Calculated properties

Formula; Space group; Case; Theory; Maximum first-shell Si–neighbour separation r_max [angstrom]; Strain along the (100) plane normal [%]
Ti2PtPdSi2 (titanium platinum palladium silicide); #31; +2% biaxial strain in the (100) plane; r2SCAN meta-GGA; 2.775; -1.921